Computed values

1. KLaHfO4 (space group P4/nmm), on the lattice of KLaTiO4: DFT (PBEsol) (remark: doubtful) hole effective mass (harmonic mean over directions) 4.239 m0